## Ti6In2O (P-3m1), (10-10) surface, 5.1 Å film
PBEsol results
specific surface energy: 1.80 J m-2

## ScZrBi (P4/nmm, #129)
MACE-MPA-0 (machine-learned potential) results
single-crystal elastic constant C44: 19.25 GPa
Voigt-Reuss-Hill Poisson ratio ν_VRH: 0.350

## Hf2VS4Te2 (C2/m, #12), 2D form, 2L
HSE06+D3(BJ) results
vacuum work function: 6.10 eV

## ZrAu2Al (Fm-3m, #225), hafnium replacing zirconium, on 1 of 8 sublattice sites
HSE06 results
electronic DOS in a window of about ±0.4 eV centered on the Fermi energy: 0.257 states/eV per atom

## In3Ga2AlP6 (Pm), neutral P vacancy (site 1 of 6), 24-atom cell, from the pure elements
PBEsol+D3(BJ) results
remark: doubtful: it includes the strain energy of another functional's geometry
defect formation energy: 2.82 eV

## NaTl2CrCl6 (P-3m1), (11-20) surface, 6.9 Å film
r2SCAN+rVV10 results
total magnetic moment per atom: 0.30 Bohr magnetons per atom

## Ba2TaAs3 (Cmcm, #63)
PBEsol results
electronic DOS in a window of about ±0.4 eV centered on the Fermi energy: 0.266 states/eV per atom

## Ti4Ga2AlGe5 (C2, #5), zirconium replacing titanium (12-fold site), on 1 of 16 sublattice sites
r²SCAN results
electronic DOS in a window of about ±0.4 eV centered on the Fermi energy: 0.419 states/eV per atom